Calculated properties

[DFT (r2SCAN)] LiH2AsO4 [Pna21]: ratio of bulk modulus to shear modulus = 2.16, longitudinal elastic wave velocity (v_l) = 4.60 km s⁻¹, transverse wave speed c_T = 2.46 km s⁻¹, Debye velocity = 2.75 km s⁻¹, Debye temperature T_D = 365 K, κ_min = 1.1 W m⁻¹ K⁻¹
[DFT (r2SCAN)] PtRhO2 [R-3m] (remark: metallic, and in good metals electrons carry most of the heat): ratio of bulk modulus to shear modulus = 3.19, longitudinal elastic wave velocity (v_l) = 5.27 km s⁻¹, transverse wave speed c_T = 2.48 km s⁻¹, Debye velocity = 2.79 km s⁻¹, Debye temperature T_D = 364 K, κ_min = 1.1 W m⁻¹ K⁻¹
[DFT (r2SCAN)] Ba2CuSn3 [Fmmm] (remark: metallic, and in good metals electrons carry most of the heat): ratio of bulk modulus to shear modulus = 1.46, longitudinal elastic wave velocity (v_l) = 3.69 km s⁻¹, transverse wave speed c_T = 2.21 km s⁻¹, Debye velocity = 2.44 km s⁻¹, Debye temperature T_D = 227 K, κ_min = 0.44 W m⁻¹ K⁻¹
[r²SCAN+rVV10] orthorhombic Pd₂S₃ [Cmcm]: ratio of bulk modulus to shear modulus = 2.04, longitudinal elastic wave velocity (v_l) = 3.52 km s⁻¹, transverse wave speed c_T = 1.92 km s⁻¹, Debye velocity = 2.14 km s⁻¹, Debye temperature T_D = 235 K, κ_min = 0.56 W m⁻¹ K⁻¹
[r²SCAN+rVV10] monoclinic C₉H₁₈ClN [P2₁]: ratio of bulk modulus to shear modulus = 2.76, longitudinal elastic wave velocity (v_l) = 3.99 km s⁻¹, transverse wave speed c_T = 1.97 km s⁻¹, Debye velocity = 2.21 km s⁻¹, Debye temperature T_D = 328 K, κ_min = 1.1 W m⁻¹ K⁻¹
[DFT (r2SCAN)] hexagonal CaPtZn [P6̄2m] (remark: metallic, and in good metals electrons carry most of the heat): ratio of bulk modulus to shear modulus = 2.48, longitudinal elastic wave velocity (v_l) = 3.91 km s⁻¹, transverse wave speed c_T = 2.00 km s⁻¹, Debye velocity = 2.24 km s⁻¹, Debye temperature T_D = 248 K, κ_min = 0.61 W m⁻¹ K⁻¹
[DFT (r2SCAN)] orthorhombic Ag₂GeO₃ [P2₁2₁2₁]: ratio of bulk modulus to shear modulus = 5.13, longitudinal elastic wave velocity (v_l) = 4.16 km s⁻¹, transverse wave speed c_T = 1.63 km s⁻¹, Debye velocity = 1.85 km s⁻¹, Debye temperature T_D = 227 K, κ_min = 0.70 W m⁻¹ K⁻¹
[DFT (r2SCAN)] tetragonal CaFeAuP [P4/nmm] (remark: metallic, and in good metals electrons carry most of the heat): ratio of bulk modulus to shear modulus = 2.26, longitudinal elastic wave velocity (v_l) = 4.12 km s⁻¹, transverse wave speed c_T = 2.17 km s⁻¹, Debye velocity = 2.43 km s⁻¹, Debye temperature T_D = 273 K, κ_min = 0.67 W m⁻¹ K⁻¹
[DFT (r2SCAN)] rhombohedral Ca₂NCl [R3̄m]: ratio of bulk modulus to shear modulus = 1.49, longitudinal elastic wave velocity (v_l) = 6.58 km s⁻¹, transverse wave speed c_T = 3.91 km s⁻¹, Debye velocity = 4.33 km s⁻¹, Debye temperature T_D = 484 K, κ_min = 1.1 W m⁻¹ K⁻¹
[DFT (r2SCAN)] orthorhombic Pd₂PtAl [Fmmm] (remark: metallic, and in good metals electrons carry most of the heat): ratio of bulk modulus to shear modulus = 3.94, longitudinal elastic wave velocity (v_l) = 4.56 km s⁻¹, transverse wave speed c_T = 1.99 km s⁻¹, Debye velocity = 2.24 km s⁻¹, Debye temperature T_D = 273 K, κ_min = 0.79 W m⁻¹ K⁻¹
[r²SCAN+U] orthorhombic MnVO₄ [Imma]: ratio of bulk modulus to shear modulus = 1.80, longitudinal elastic wave velocity (v_l) = 7.10 km s⁻¹, transverse wave speed c_T = 4.02 km s⁻¹, Debye velocity = 4.47 km s⁻¹, Debye temperature T_D = 606 K, κ_min = 1.8 W m⁻¹ K⁻¹
[DFT (r2SCAN)] rhombohedral Mg₂Zn₃Si [R3̄m] (remark: metallic, and in good metals electrons carry most of the heat): ratio of bulk modulus to shear modulus = 3.25, longitudinal elastic wave velocity (v_l) = 4.71 km s⁻¹, transverse wave speed c_T = 2.20 km s⁻¹, Debye velocity = 2.47 km s⁻¹, Debye temperature T_D = 290 K, κ_min = 0.79 W m⁻¹ K⁻¹
[DFT (r2SCAN)] cubic TiNiZn₂ [F4̄3m] (remark: metallic, and in good metals electrons carry most of the heat): ratio of bulk modulus to shear modulus = 2.74, longitudinal elastic wave velocity (v_l) = 5.41 km s⁻¹, transverse wave speed c_T = 2.68 km s⁻¹, Debye velocity = 3.01 km s⁻¹, Debye temperature T_D = 380 K, κ_min = 1.1 W m⁻¹ K⁻¹
[r²SCAN+rVV10] C40H24F4N2O8Rh2 [P-1]: ratio of bulk modulus to shear modulus = 2.33, longitudinal elastic wave velocity (v_l) = 3.12 km s⁻¹, transverse wave speed c_T = 1.63 km s⁻¹, Debye velocity = 1.82 km s⁻¹, Debye temperature T_D = 239 K, κ_min = 0.69 W m⁻¹ K⁻¹
[DFT (r2SCAN)] PdSc3O6 [R-3]: ratio of bulk modulus to shear modulus = 2.55, longitudinal elastic wave velocity (v_l) = 7.58 km s⁻¹, transverse wave speed c_T = 3.84 km s⁻¹, Debye velocity = 4.31 km s⁻¹, Debye temperature T_D = 561 K, κ_min = 1.6 W m⁻¹ K⁻¹
[DFT (r2SCAN)] hexagonal Sc₆IrSb₂ [P6̄2m] (remark: metallic, and in good metals electrons carry most of the heat): ratio of bulk modulus to shear modulus = 2.21, longitudinal elastic wave velocity (v_l) = 4.79 km s⁻¹, transverse wave speed c_T = 2.55 km s⁻¹, Debye velocity = 2.85 km s⁻¹, Debye temperature T_D = 300 K, κ_min = 0.69 W m⁻¹ K⁻¹